Simulation summary

[vdW-DF-cx] IrCu4Al5 (space group P4/m), neutral Al vacancy (V_Al) (8-fold site), vs. pure elements, 30 atoms/cell (remark: doubtful: it includes the strain energy of another functional's geometry): formation energy E_f = 0.7 eV
[DFT (PBE)] Ga4Sb3P (space group P-43m): E_form = -0.2 eV atom⁻¹
[DFT-LDA] MgSnSSe (space group R3m), (11-20) surface plane, slab thickness = 5.9 Å: average nearest-neighbor distance = 2.537 Å, slab thickness d between the centres of the outermost atoms = 4.787 Å, shortest interatomic contact = 2.452 Å
[r2SCAN+D3(BJ)] TaSi2, (001) slab, around 8 angstroms thick, outermost silicon swapped out for aluminum: density of states within about 0.2 eV of the Fermi energy = 0.232 states/eV per atom